Crystal; Symmetry; System; Theory; Remark; Result
Hf on W's site beside O on Se's site in free-standing monolayer 2H-WSe2; -; -; rev-vdW-DF2; "a lower bound, as the guest's own compounds aren't counted; not checked against measurements"; "E^f[X⁰] in the W-rich limit, with μ(Hf) from hcp Hf and μ(O) from O2(g) -3.81 eV; E^f[X⁰] in the Se-rich limit, with μ(Hf) from hcp Hf and μ(O) from O2(g) -4.55 eV"
otherwise clean GaAs(110); -; reaction H* + H* → H2(g) (recombinative desorption) at two bonded surface atoms (Ga-H and N-H), 1.35 nm² cell; ωB97M-V//r2SCAN+rVV10; r2SCAN+rVV10 missed its lab check on barriers; "ΔE‡ 2.21 eV; reverse barrier height with respect to the products in their adsorbed state 1.03 eV"
normal As–As bond plus 2 extra H atoms near the interface of Al2O3 with As-terminated GaAs(001); -; 1.0 Å below the upper Al2O3/As-terminated GaAs(001) interface (interface 1), in the GaAs; TASK; "one site in one model; one charge is only metastable; the same calculation in HSE06 missed its lab check"; Fermi level position above the GaAs VBM where the stable charge state changes between +1 and 0 -0.66 eV
bare Pt(111) surface; -; "surface Pt atom (bonded to 9 Pt, and to C of the adsorbate; 0.2 Å above the adsorbate-free surface's top heavy atom; one of 2 alike) beside reacted GaMe3 (split into CH3Ga (on Pt) and 2 × CH3 (on Pt)), coverage 0.94 × 10¹⁴ cm⁻²"; PBEsol ΔSCF on r2SCAN+rVV10 geometries; "its lab check passed, but had no case like this; other products may be lower"; "Pt 4f7/2 binding energy (referenced to the Fermi level, calibrated to one measured line) 71.40 eV; Pt 4f7/2 binding energy shift relative to the substrate peak 0.34 eV"
HOCl-mediated oxidation of the silicon model compound Si(SiH3)3–H at the Si–H bond in aqueous solution; -; oxidation by a one-step mechanism, 1 mol dm⁻³ etchant, 3 explicit water molecules added; DLPNO-CCSD(T)/CBS//B3LYP-D4 plus ωB97M-V/SMD solvation; "this method missed its lab check; another saddle is lower in this method; only the oxidant's O transfer was searched, and its Cl transfer may be much faster"; log10 of the Eyring rate constant per bond (s⁻¹) at 25 °C and 1 M etchant -11.3
reaction MoH2Cp2* → MoH2(Cp)* + (Cp)* on Mo(321); -; -; harmonic transition-state theory on rev-vdW-DF2; "this method missed its lab check on barriers; an adsorbate's ring lies on the surface, and has nearly left its metal; the saddle has no imaginary mode on a rigid slab; it probably has a faster way to split"; "log10(kf/s⁻¹) at 200 °C 12.4; log10(kf/s⁻¹) at 300 °C 12.5; log10(kf/s⁻¹) at 400 °C 12.5"
wurtzite-phase Al0.75Y0.25N (0001) layer between two grounded C-terminated TaC (111) contacts; -; thickness: 8 cation planes, alloy ordering: zigzag chains of the minority cation, electrodes: B1 TaC strained to the film, model: abrupt, single-domain, interface: the one P points to; r2SCAN+rVV10; "not checked against measurements; the electrode is strained by up to 6.2%"; "N_contacts/A for Y(film)–Ta(electrode) 8.1 per nm²; shortest Y(film)–Ta(electrode) distance 3.57 Å; interatomic distance averaged over Y(film)···Ta(electrode) contacts 3.66 Å"
bare Ir(111) surface; -; reaction RuO4 → RuO3* + O* (dissociative adsorption), cell cross-section 1.02 nm² parallel to the surface; r2SCAN+rVV10; "this method missed its lab check on barriers; a barrierless path may exist; a lower path may exist"; "activation barrier from the adsorbed state 0.38 eV; ΔETS with reactants at infinite separation as reference -3.02 eV; reverse activation barrier Ea(rev) 0.45 eV"
a-In–Ga–Zn–O with cation ratio In:Ga:Zn = 1:4:1; -; O atom (neighbours Ga at 1.87 Å (which has 4 O), Zn at 2.02 Å (4 O), Ga at 2.15 Å (5 O), Zn at 2.20 Å (4 O)), defect-free, melt-quenched sample 4, broadened by 1 eV, energy scale aligned to the experimental peak of ZnO; LAK with a full core hole on r2SCAN geometries; "not checked against measurements; a learned potential made the glass"; "O K-edge XANES peak height (absolute cross section, peak 1 of 3) 1.52 Mb; oxygen K-edge photoabsorption cross section at peak 2 of 3 0.67 Mb; σ_peak (O K-edge XAS, peak 3 of 3) 0.44 Mb"
Si(110) surface with all other sites capped by H; -; band of the bend of SiH bonded to three Si (8 modes per cell) at the reacting site after the step SnCl4(g) → SnCl3* + Cl* (at two bonded surface atoms (bare Si and bare Si)), cell covering 1.3 square nanometres; r2SCAN+rVV10; "not checked against measurements; the product may have lower forms"; infrared band strength per cell for out-of-plane polarisation 3.3 km/mol
cubic Y2O3; -; Zr–vacancy defect pair (Zr_Y–V_O), most stable geometry for each charge state; HSEsol; "the supercell may bias an open shell's anisotropy; not checked against measurements"; "lowest (most negative or least positive) strain derivative of the formation energy among defect orientations, (001) biaxial tension, q = 0 22 meV/%; (dE_f/dε_∥)_max over orientations, (001) biaxial strain, tension positive, q = 0 35 meV/%; minimum ∂E_form/∂ε over orientations, uniaxial tension along [110] with lateral relaxation, charge state 0 -8 meV/%; dE_f/dε for uniaxial stress ∥ [110] (ε > 0 in tension, q = 0, max. over orientations) 37 meV/%"
transition state of the gas-phase ligand exchange Rh(acac)(cod) + AlCl3 → Rh(cod)Cl + Al(acac)Cl2; -; "singlet path, step 1 of 2; acac: acetylacetonate, cod: 1,5-cyclooctadiene"; ωB97X-D3(BJ); -; "d(Rh–O) for the bond broken by the reaction 2.11 Å; Rh-O Mayer bond order (bond broken by the reaction) 0.30; d(Al–Cl) for the bond broken by the reaction 2.23 Å; Al-Cl Mayer bond order (bond broken by the reaction) 0.77; Rh-Cl bond distance (bond that forms during the reaction) 2.45 Å; Rh-Cl Mayer bond order (bond formed by the reaction) 0.47"
α-Al2O3; R-3c; Au incorporated on the Al sublattice (Au_Al), overall spin moment 2 μB when the defect charge is 0, 1 μB when it is -1; HSE; -; "total mass-weighted distortion ΔQ (0/-1) 2.84 amu^½ Å; ΔR_max between charge states 0 and -1 0.17 Å"
gaseous SnH3(OiPr); -; name: trihydrido(isopropoxo)tin; G0W0@ωB97X-D3(BJ)//ωB97X-D3(BJ); not checked against measurements; "binding energy of occupied level 2 counted down from the HOMO, degenerate levels counted once 10.5 eV; binding energy of occupied level 3 counted down from the HOMO, degenerate levels counted once 12.0 eV; binding energy of occupied level 4 counted down from the HOMO, degenerate levels counted once 12.7 eV; binding energy of occupied level 5 counted down from the HOMO, degenerate levels counted once 13.0 eV; binding energy of occupied level 6 counted down from the HOMO, degenerate levels counted once 13.2 eV; binding energy of occupied level 7 counted down from the HOMO, degenerate levels counted once 13.8 eV"
ZnO; -; interstitial C (C_i), defect charge +1, spin moment 1 μB, n_def = 1×10²⁰ cm⁻³, scattering by free carriers excluded, direction-averaged; HSE06 (partly with r2SCAN force constants) + T-matrix and Boltzmann transport; "the same calculation in r2SCAN missed its lab check on dopants that give free carriers; the defect's scattering is probably a little low; leaves out scattering by the defect's spin or reorientation; from a small supercell, whose images affect the defect strongly; rough, as an atom is too loosely held to be harmonic"; "lattice thermal conductivity suppression (1 − κL/κL,0) at 300 K 35 %; excess thermal resistivity at 300 K 10 m K/kW"
LiNbO3-type LiTaO3; -; In incorporated on the Ta sublattice (In_Ta); r²SCAN; -; Δr(In) from the lattice site, q = +2 0.28 Å
reaction Rh(C2H4)2(Cp)* + O* → Rh(cyclo[CCHCHCHCH])(C2H4)2* + OH* on Rh(111); -; -; harmonic transition-state theory on optB88-vdW//rev-vdW-DF2; "the same calculation in rev-vdW-DF2 missed its lab check on barriers; an adsorbate's ring lies on the surface, and has nearly left its metal"; log10 of the site-normalized backward rate constant in s⁻¹ at unit coverages, 300 °C -8.4
β-Si3N4(0001) with respective NH2 and NH surface densities of 6.0 and 6.0 nm⁻²; -; "reaction N-SiHCl2* + NH2 → N-SiCl2* + NH3 (hydrogen abstraction by a radical; following N-H* + SiHCl3 → N-SiHCl2* + HCl; the grafted Si is bonded to one NH of the surface), calculated in a cell of 1.50 square nanometers"; r2SCAN+rVV10; -; "ε_HOMO of the product slab relative to the vacuum level after removal of any volatile product -4.91 eV; lowest unoccupied orbital energy of the slab on the vacuum scale after the step, once any gaseous product has left -3.06 eV; difference in surface-normal dipole per cell, reacted surface without any gaseous product minus the step's starting surface (positive towards the vacuum) -0.06 e Å"
a-In-Zn-O (cation ratio In:Zn = 5:1); -; "In atom (bonded to 5 O; 3.18 Å from the defect) at interstitial H (charge -1; as H on metal; nearest metals In at 1.9 Å, In at 1.9 Å, In at 3.2 Å, In at 3.2 Å and In at 3.5 Å)"; LAK on r2SCAN geometries; "such values missed their lab check, which had only other elements; a learned potential made the glass; usually not the lowest form at this charge; includes a lasting rearrangement of the glass"; ¹¹⁵In NMR quadrupolar coupling parameter C_Q 190 MHz
the gas-phase dissociation GaMe2(NMe2)⁺ → GaMe2 + NMe2⁺ (rearranged); -; -; ωB97M-V//ωB97X-D3(BJ); not checked against measurements; dissociation energy (T = 0 K) 1.74 eV
dissociation of adsorbed CH2 into CH* and H* on Al-terminated ZrAl3(110) (D0₂₃ structure); -; -; RPBE//rev-vdW-DF2; -; ETS − EIS, with the adsorbed reactant as initial state 1.36 eV
surface-bound CH3CH2CH2CH on aluminum-terminated Ni2Al3(10-11); -; -; rev-vdW-DF2; this method missed its lab check; formation energy ΔEf with respect to gaseous CH4 and H2 2.03 eV
a-In-Ga-O (cation ratio In:Ga = 2:1); -; "O atom (neighbours Ga at 1.88 Å (which has 5 O), Ga at 1.98 Å (6 O), In at 2.18 Å (5 O), In at 2.50 Å (4 O); 2.75 Å from the defect) at an O vacancy (charge 0; the missing O was bonded to 4 In; nearest metals In at 1.6 Å, In at 2.2 Å, In at 2.2 Å, In at 2.6 Å and In at 3.6 Å)"; LAK ΔSCF on r2SCAN geometries; "not checked against measurements; a learned potential made the glass"; ΔEB(O 1s) with respect to the pristine-film O average -0.08 eV
gas-phase reaction Hf(MeCp)2(CH3)2 + cyclo[NHSiH2NHSiH2] → Hf(NHSiH2NHSiH2(cyclo[C(CH3)CHCHCHCH]))(MeCp)(CH3)2; -; "second reactant: a molecular model of a silazane ring of two Si; surface modeled: silicon nitride"; ωB97X-D3(BJ); the new group bends back onto the metal, which a surface may not allow; "distance in the product between the formerly bonded Hf and C atoms 5.37 Å; MBO(Hf···C) for the cleaved bond in the product 0.00; Hf-N distance in the product (new bond) 2.10 Å; Mayer bond order (MBO) of the newly formed Hf–N bond in the product 0.94; Si-C distance in the product (new bond) 1.91 Å; Mayer bond order (MBO) of the newly formed Si–C bond in the product 0.86"